First-principles data

When Heusler InPd2Sc is calculated with PET-OMAD-S (machine-learned potential), the lowest optical phonon frequency at Γ (imaginary shown as negative) is 94.10 cm⁻¹.

We ran DFT-HSE06 on Ga2Ir2MgY (No. 164) and found that its lowest optical phonon frequency at Γ (imaginary shown as negative) is 80.06 cm⁻¹.

When ordered SnS0.2Se0.6Te0.2 (No. 160) is calculated with DFT-r2SCAN, the lowest optical phonon frequency at Γ (imaginary shown as negative) is 29.97 cm⁻¹.

When CsCdAs (C2/m) (on the lattice of CsZnAs) is calculated with DFT-r2SCAN, the lowest optical phonon frequency at Γ (imaginary shown as negative) is 35.49 cm⁻¹.

When Al5Co (No. 123) is calculated with MACE-MPA-0 (machine-learned potential), the lowest optical phonon frequency at Γ (imaginary shown as negative) is 70.46 cm⁻¹.

When IrLa6O12 (No. 148) (ε_[0001] = +0.8%, uniaxial) is calculated with MACE-MPA-0+D3(BJ) (machine-learned potential), the lowest optical phonon frequency at Γ (imaginary shown as negative) is 85.12 cm⁻¹.

We ran PET-MAD-S 1.6+D3(BJ) (machine-learned potential) on H2SeSr2 (No. 139) and found that its lowest optical phonon frequency at Γ (imaginary shown as negative) is 104.8 cm⁻¹.

We ran DFT-PBEsol on AuCdNiSr (No. 160) (+4.5% (11-20) biaxial strain, out-of-plane dimension fixed) and found that its lowest optical phonon frequency at Γ (imaginary shown as negative) is 55.39 cm⁻¹.

We ran DFT-r2SCAN on Hg3SeTe2 (No. 119) (-2.25% [100] uniaxial strain, lateral dimensions fixed) and found that its lowest optical phonon frequency at Γ (imaginary shown as negative) is 11.45 cm⁻¹.

We ran DFT-r2SCAN on Ba2LaRuO6 (P-1) (remark: not the ground state) and found that its lowest optical phonon frequency at Γ (imaginary shown as negative) is 44.81 cm⁻¹.

We ran DFT-r2SCAN on orthorhombic perovskite InO3Y (-0.8% (010) biaxial strain) and found that its lowest optical phonon frequency at Γ (imaginary shown as negative) is 61.01 cm⁻¹, its mean clamped-ion dielectric constant is 4.205 and its directionally averaged long-wavelength refractive index is 2.051.

When RbAgSi2 (P4/mmm) is calculated with AM05, the lowest optical phonon frequency at Γ (imaginary shown as negative) is 29.32 cm⁻¹.